{"compound": "Ti5C4O", "space_group": "R-3m", "method": "r²SCAN", "shear modulus G [GPa]": 171, "Young's modulus E [GPa]": 417}
{"compound": "NaBi2FeO6", "space_group": "R3", "method": "r2SCAN+U", "shear modulus G [GPa]": 49, "Young's modulus E [GPa]": 127}